amorphous InGaZnO4 (cooled at 270 K/ps), Ga atom (bonded to 4 O at 1.83 to 1.92 Å), defect-free, quenched sample 1
functional: r²SCAN
remark: such values missed their lab check; a learned potential made the glass
⁷¹Ga quadrupolar coupling constant C_Q: 10.4 MHz
η (EFG): 0.66